First-principles data

We ran DFT (PBE) on VTiCN in R3m and found that its electronic density of states near the Fermi level (within about 0.4 eV) is 0.442 states/eV per atom. We ran PW91 on Si substituting for Al (next to 8 Al and 4 Mo) in NbMoAl6 in P4/mmm (1 in 24) and found that its electronic density of states near the Fermi level (within about 0.4 eV) is 0.360 states/eV per atom. When an Al-on-Si substitution (3-fold site) in Si2CGe in R3m, No. 160 (1 in 14) is calculated with revPBE, the electronic density of states near the Fermi level (within about 0.4 eV) is 0.181 states/eV per atom. When Mo3VS2Te6 in Pmm2 is calculated with r²SCAN+rVV10 (remark: doubtful: the average over energy may be far from the value at the Fermi level itself, and can even change the other way), the electronic density of states near the Fermi level (within about 0.4 eV) is 0.290 states/eV per atom.